Within rev-vdW-DF2, surface-bound Ti(CH$_2$) on (210)-oriented TiSi (silicon termination, axial lengths b < c < a) (remark: this method missed its lab check) is found to have a formation energy relative to Ti(s), CH$_4$(g) and H$_2$(g) of 1.40 eV.
Within r²SCAN, amorphous indium zinc oxide (In:Zn = 1:2 in atomic ratio) with interstitial fluorine (site where it relaxes to a fluoride ion in the -1 charge state, d(F–Zn) = 1.97, 2.05, 2.40 Å, E$_F$ = E$_C$, μ_F = ½E(F$_2$)) (remark: a learned potential made the glass; not checked against measurements; one site in one model) is found to have an energy of formation for charge state -1 of -2.88 eV.
Within CCSD(T)//PBE0-D3(BJ), the gas-phase reaction CH3CH(CH3)OH → CH3C(CH3)OH + H (remark: not checked against measurements) is found to have a molar enthalpy of reaction at 298 K of 393.8 kJ mol⁻¹.
Within B2GP-PLYP-D3(BJ)//ωB97X-D3(BJ), dissociative ionization of gaseous InHI into InH + I⁺ + 2 e⁻ by electron impact (remark: not checked against measurements) is found to have a thermochemical threshold at 0 K of 11.92 eV.
Within LC-ωPBE-D3(BJ)/SMD//B3LYP-D4 with no outer waters, the reaction [Co(H$_2$O)$_6$]²⁺ + C$_3$H$_4$N$_2$ ⇌ [Co(C$_3$H$_4$N$_2$)(H$_2$O)$_5$]²⁺ + H$_2$O in aqueous solution (ligand, in any protonation state: imidazole) (remark: the same calculation in ωB97M-V/SMD missed its lab check; the method's mean absolute error on like measurements is 8.8 log units) is found to have a log₁₀ K$_{bind}$ (25 °C) of 4.9.
Within ωB97M-V//r2SCAN+rVV10, the reaction N-H* + MoO2Cl2 → N-MoO2Cl* + HCl at a full inhibitor layer of HCOOH (bound by HCOOH + NH2* → CHO2* + NH3; 4.3 per nm²), less one molecule per cell, on NH$_2$/NH-terminated amorphous Si$_3$N$_4$ (4.3 NH$_2$/nm², 4.3 NH/nm²) (simulation cell cross-section 1.16 nm²) (remark: not checked against measurements; its edge-sharing tetrahedra may be unusually reactive; one patch of a glass that a learned potential made; the slab has a lower form) is found to have an apparent barrier (transition state vs. separated reactants) of 0.21 eV, an E$_{TS}$ − E$_{IS}$, with the adsorbed state as initial state (IS) of 1.46 eV, an adsorbed-product state energy with respect to the isolated reactants of -0.61 eV and a reaction energy between isolated reactants and isolated products of -0.19 eV.
Within PBEsol, polar orthorhombic (Pca21) HfO2 with Si on 6.25% of the cation sites ((001) film at -3% biaxial strain, one quasi-random Hf30Si2O64 cell, single domain, axis 1 the long one and 3 along the polarization as counted from fluorite) (remark: not checked against measurements; functionals disagree widely) is found to have a piezoelectric stress constant e33 of 0.10 C m⁻².
Within r2SCAN ΔSCF, an In atom (with a share of the trapped electrons; neighbours O at 2.10, 2.14, 2.16 and 2.55 Å; nearest metal Ga at 2.70 Å; 3.01 Å from the defect) at interstitial H (charge -1; as a hydroxyl; nearest metals Zn at 2.4 Å, Zn at 2.4 Å, Ga at 2.7 Å, In at 3.0 Å and Zn at 3.4 Å) in low-density amorphous structure of InGaZnO$_4$ at 5.24 grams per cubic centimetre (remark: not checked against measurements; a learned potential made the glass; metals trap two of the electrons, and in HSE06 such forms are almost never as stable as charge +1; includes a lasting rearrangement of the glass; without the cell's charged background, about 0.2 eV higher per unit of positive charge) is found to have a ΔBE(In 3d) relative to the In mean in the defect-free film of -0.83 eV.
Within scalar-relativistic r2SCAN, the isolated neutral S–Ag diatomic system (spin-polarized (unrestricted), lowest state found) is found to have a 2M_S at R = 2 Å of 1 and a 2M_S at R = 2.2 Å of 1.
the reaction HF + Si(OH)$_3$(GeH$_3$) → SiF(OH)$_3$ + GeH$_4$ in aqueous solution (solutes in molecular (undissociated) form, 1 M in pure water, implicit solvation only) was studied in PBE0-D3(BJ)/SMD//B3LYP-D4 (remark: checked against only a few measurements; the continuum hydrates HF too weakly), where its Gibbs free energy change for the reaction at 25 °C equals -129.1 kJ mol⁻¹.
the gas-phase ion-pair formation e⁻ + SiF2(OSiMe3) → SiF(OSiMe3)⁺ + F⁻ + e⁻ was studied in PBE0-D3(BJ)//ωB97X-D3(BJ) (remark: not checked against measurements), where its thermochemical threshold at 0 K equals 10.24 eV.
Within r2SCAN+rVV10, W on As's site in As2Se3 (C2/m) (on the 4i site with 6 Se neighbours at a mean 2.68 Å) (remark: the spin is unsure) is found to have an on-site magnetic moment of W in the -4 charge state, integrated over the PAW sphere of 0.78 Bohr magnetons.
Within transition-state theory on r2SCAN+rVV10, the etch step (*Si)(*SiH)2SiF + HF(g) + HF(g) → (*Si)(*SiH)SiF2 + *SiH2 + HF(g) (HF breaking the Si-Si chain bond, with a second HF as the proton's relay) on H-Si(110) surface with each top Si atom singly terminated (supercell cross-section 1.25 nm²) (remark: this method missed its lab check on barriers; a lower path may exist) is found to have a log base 10 of the per-second reaction rate constant of the adsorbed species at 25 °C of -19.7, a log base 10 of the per-second reaction rate constant of the adsorbed species at 250 °C of -6.4 and a log base 10 of the per-second reaction rate constant of the adsorbed species at 600 °C of 0.6.
An O atom (bonded to 2 Ga and 1 Zn; 3.95 Å from the defect) at interstitial H (charge +1; as a hydroxyl; nearest metals Ga at 2.5 Å, Zn at 2.7 Å, In at 2.8 Å, Ga at 3.4 Å and Ga at 3.4 Å) in non-crystalline In–Ga–Zn oxide with [In]:[Ga]:[Zn] = 1:3:2 was studied in LAK on r2SCAN geometries (remark: such values missed their lab check; a learned potential made the glass), where its ¹⁷O quadrupolar coupling constant C_Q equals 4.29 MHz.
gaseous Rh(EtCp)(CO)2 (name: dicarbonyl(ethylcyclopentadienyl)rhodium) was studied in PBE0-D3(BJ)//ωB97X-D3(BJ) (remark: not checked against measurements), where its vertical ionization energy equals 7.42 eV, its IP_ad equals 7.15 eV, its electron affinity (adiabatic) equals 0.53 eV and its VDE (anion) equals 1.31 eV.
the ALD surface step N$_2$H$_4$* + Cl* → NH$_2$NH* + HCl* on Mo(110) with 5.3 nm⁻² of preadsorbed Cl (cell cross-section 1.12 nm^2) was studied in optB88-vdW//rev-vdW-DF2 (remark: not checked against measurements; the layer rearranges into a higher form than its reference, and a lower one may exist; an adsorbed state may be short-lived), where its reaction energy for separately adsorbed reactants and products equals 0.85 eV.
Randomly placed Os vacancies in cubic OsAl (#221) (6.1 defects per 100 lattice sites, i.e. 12% of the Os sublattice) was studied in PBEsol, where its g(E$_F$), electronic density of states per atom at the Fermi level equals 0.68 states/(eV atom).
A substitutional Ti impurity at the Ga site in corundum-type gallia (defect charge of +1) was studied in PBEsol, where its minimum principal value of the onsite force-constant tensor Φ$_{ii}$ of the titanium atom equals 20.0 eV/Å², its on-site force constant of Ti along the intermediate principal axis equals 23.8 eV/Å² and its maximum principal value of the onsite force-constant tensor Φ$_{ii}$ of the titanium atom equals 23.8 eV/Å².
a threefold-coordinated Ga atom with one dangling bond and three N neighbours, near the interface between Si$_3$N$_4$ and the polar faces of Al$_{0.25}$Ga$_{0.75}$N (0.6 Å into the Al0.25Ga0.75N from interface 1, the metal face, (0001), of Al0.25Ga0.75N against Si3N4, total charge 0, reaction: Ga-H + HF → Ga-F + H2) was studied in r2SCAN+rVV10 (remark: one path at one site in one model; the bonds that change differ from those named; a doubtful saddle; no saddle lies above both ends; not checked against measurements), where its TS energy vs. isolated neutral passivated site + HF(g) equals 1.67 eV.
A substitutional Zn impurity at the In site in bixbyite indium sesquioxide (In position of site symmetry C2, defect charge -1) was studied in HSE06, where its d(Zn–O) for the 2 closest O atoms equals 2.09 angstrom, its k$_{stretch}$(Zn–O) for the 2 nearest O atoms equals 1.9 eV/Å², its d(Zn–O) for the 3rd–4th nearest O atoms equals 2.22 angstrom, its Zn–O bond-stretching force constant k (3rd–4th closest O atoms) equals -0.3 eV/Å², its zinc–oxygen separation for the 5th to 6th closest neighbouring oxygen atoms equals 2.25 angstrom and its Zn–O stretching force constant for the 5th to 6th nearest O atoms equals -0.2 eV/Å².
HfO$_2$:Ti (Pca2₁, Ti on 6.25% of cation sites) (0% biaxially strained (111) film, disorder represented by a single Hf$_{30}$Ti$_2$O$_{64}$ SQS, concerted polarization flip along the tetragonal pathway) was studied in PBEsol (remark: the same calculation in r2SCAN+rVV10 missed its lab check; the tetragonal structure is distorted; real films switch at far lower fields), where its intrinsic coercive field from the maximum slope of the switching path, forward equals 16.3 MV/cm and its homogeneous-switching coercive field from the path's steepest slope, backward equals 19.2 MV/cm.
Within PBEsol on r2SCAN geometries, Si on Ta's site at the top of the slip by 1/2[1-11] on (110) in Ta (Im-3m) (remark: not checked against measurements) is found to have an E$_{seg}$ at the site nearest the fault plane, negative for binding of -0.342 eV.
Within HISS, a near-interface N dangling bond with three Ga back bonds for Si3N4 on polar-oriented GaN (0.9 Å into the GaN from interface 2, the N face, (000-1), of GaN against Si3N4, total charge 0, reaction: N-H + H′2 → N-H′ + HH′) (remark: one path at one site in one model; more than one step, with one saddle converged; not checked against measurements) is found to have a TS energy vs. isolated neutral passivated site + H$_2$(g) of 2.45 eV.
A C atom (in C3H9Si; bonded to 3 H and Si; one of 3 alike) of the adsorbed product of the step SiMe3(NMe2) → SiMe3* + NMe2* on uncovered (0001) face of ruthenium (adsorbate coverage of 0.99 per nm²) was studied in PBEsol ΔSCF on r2SCAN+rVV10 geometries (remark: its lab check passed, but had no case like this; the product may have lower forms), where its E$_B$(C 1s) (E$_F$ = 0, calibrated to one experimental line) equals 283.34 eV.
Within r2SCAN on r2SCAN+rVV10 geometries, a freestanding (001) film of orthorhombic TiO$_2$ (brookite, space group Pbca) with a thickness of 6 cation layers (Miller indices referred to a 9.2 × 5.4 × 5.1 Å cell, 2 HCl adsorbed per 50 Å² surface cell on each side) (remark: not checked against measurements; these methods wrongly put other TiO2 phases below rutile) is found to have a total energy minus the energies of bulk rutile (P42/mnm) and isolated HCl at 0 K of 63.7 meV per cation and a parent-crystal energy referenced to the bulk P42/mnm rutile phase of -28.7 meV per cation.
Within PBE0-D3(BJ)//ωB97X-D3(BJ), the gas-phase dissociative ionization e⁻ + TeCl(NHMe) → TeCl⁺ + NHMe + 2 e⁻ (remark: not checked against measurements) is found to have a thermochemical threshold at 0 K of 10.96 eV.
the reaction CH* → C* + H* on Rh(111) precovered with 4.0 C per nm² (1.01 nm² cell) was studied in rev-vdW-DF2 (remark: this method missed its lab check on clean surfaces' barriers), where its transition-state energy relative to the adsorbed reactant equals 1.30 eV, its reverse barrier height, E$_b$,rev, from products at infinite separation on the surface equals 0.56 eV and its change in apparent activation energy relative to the clean surface, both measured from the gas phase equals 0.57 eV.
3C-SiC (space group F-43m) doped with 1.5×10²¹ cm⁻³ In occupying 3.12% of the Si sites (periodic dopants in charge state q = 0, undoped lattice parameters from r2SCAN) was studied in r²SCAN (remark: not checked against measurements), where its mean Δa/a$_0$ (free cell) equals 0.528 %, its fractional lattice constant change divided by dopant number density equals 3.49 Å3 and its calculated shift in band-gap energy when only the dopants' lattice strain is included equals 0.010 eV.
Within ωB97M-V/SMD//B3LYP-D4, the Ge–Ge bond-breaking reaction of NH$_4$⁺/HF$_2$⁻ with GeH$_2$(GeH$_3$)-GeH$_3$, a cluster model for germanium, in water (explicit solvation by 3 extra waters, 1 molar etchant in preassociated form, direct channel, not via an adduct) (remark: this method missed its lab check; the change with temperature is unreliable; ωB97M-V's barriers for Ge and SiGe are far above those from measured etch rates) is found to have a ΔG‡ at 80 °C (maximum rise in G from the reactants or any prior minimum) of 160.7 kJ mol⁻¹ and a log₁₀(k$_{TST}$/s⁻¹) per bond (80 °C, [preassociated etchant] = 1 M) of -10.9.
the reaction GeCl$_3$(NH$_2$)(g) → GeCl$_3$(g) + NH$_2$(g) was studied in B2GP-PLYP-D3(BJ)//ωB97X-D3(BJ) (remark: not checked against measurements), where its 0 K bond dissociation energy equals 3.55 eV.
Within LAK on r2SCAN geometries, a Zn atom (bonded to 4 O; 3.05 Å from the defect) at an O vacancy holding one H (charge -1; as H on metal; the missing O was bonded to 1 Ga and 3 Zn; nearest metals Ga at 1.7 Å, Zn at 2.0 Å, Zn at 2.7 Å, Zn at 3.1 Å and Zn at 3.2 Å) in amorphous In-Ga-Zn oxide (In:Ga:Zn = 1:3:6) (remark: such values missed their lab check; a learned potential made the glass; it may ionize in a larger cell; metals trap two of the electrons, and in HSE06 such forms are almost never as stable as charge +1) is found to have a ⁶⁷Zn NQCC (C_Q) of 25.0 MHz.
A Br atom (bonded to Si; one of 2 alike) of intact adsorbed SiBr4 on bare RuAl(110) (coverage 1.00 per nm²) was studied in RPBE ΔSCF on r2SCAN+rVV10 geometries (remark: not checked against measurements; at best metastable, as a reacted form is lower; a charge-transfer final state, so the main line may lie higher), where its Br 3d5/2 BE shift (after adding the work function of the surface without adsorbates, reference: Br attached to Si in SiBr$_4$ vapor) equals -1.57 eV.